First-principles data

* LaSnPb2 (P4/mmm, tetragonal): DFT (PBEsol) G_VRH 26.78 GPa, Young's modulus E in the Hill approximation 69.54 GPa, maximum zone-centre vibrational frequency of the computational cell 128.8 cm⁻¹, ΔE_mix vs. Pm-3m LaPb3 and Pm-3m LaSn3 6.397 meV atom⁻¹, isotropic Poisson ratio (VRH) 0.298, polycrystalline longitudinal sound velocity 3.072 km/s
* lanthanum aluminum germanide (I41md, tetragonal), at a pressure of 1.5 GPa: DFT (PBE) (remark: doubtful) DOS near EF (about ±0.2 eV) 0.154 states/eV per atom
* W2VN3 (P-6m2, hexagonal): DFT (PBEsol) (remark: doubtful) ρab (phonon-limited, 300 K) 20.92 uOhm cm
* TaNbGe (P3m1, trigonal): DFT (LDA) DOS near EF (about ±0.2 eV) 0.517 states/eV per atom, average Fermi velocity 4.689 10⁵ m/s